Simulation summary

compound  case  method  remark  ΔE_sol for host + bixbyite Y2O3 + H2O → doped host + monoclinic HfO2 [eV per Y]  doping-induced shift in the vacuum-level offset (high-E_vac side minus low-E_vac side, as assigned before doping) [eV]
freestanding (001)-oriented monoclinic Hf0.5Zr0.5O2 (P21/c) thin film with a thickness of 6 cation layers  Hf and Zr in alternate planes, 2×1 cell, bare, doped with 1 Y for Hf and 1 interstitial H per 53 Å² cell, dopants in the second cation layer at the face with the lower vacuum level before doping  r2SCAN on r2SCAN+rVV10 geometries  not checked against measurements; includes a move of the H to the surface  -0.910  1.38